Calculated properties

Within HSE06, phosphorus on the silicon site near the Si4O5N2/silicon(001) interface (z = 1.6 Å into a-Si4O5N2 (z = 0 at interface 2), bonding neighbors: 1 N, 3 O) (remark: one site in one model; one charge is only metastable; includes a wider rearrangement of the stack; this method missed its lab check) is found to have a (+1/-1) charge transition level above the VBM of amorphous Si4O5N2 of 3.69 eV, an energy from the +1/-1 transition level up to the amorphous Si4O5N2 CBM of 2.31 eV, an ε(0/-1) − E_VBM, Si of 1.38 eV, a thermodynamic transition level (0/-1), energy below the conduction band minimum of Si of -0.25 eV, a (0/-1) charge transition level above the VBM of amorphous Si4O5N2 of 3.64 eV and an energy from the 0/-1 transition level up to the amorphous Si4O5N2 CBM of 2.36 eV.